According to TASK, Si_C near the nitrided SiO2/4H-SiC(11-20) heterointerface (5.3 Å into the 4H-SiC from interface 2, at a site bonded to 4 Si) (remark: one site in one model; the same calculation in HSE06 missed its lab check) has a Fermi level above the 4H-SiC VBM at which charge states +1 and 0 have equal formation energy of 0.02 eV.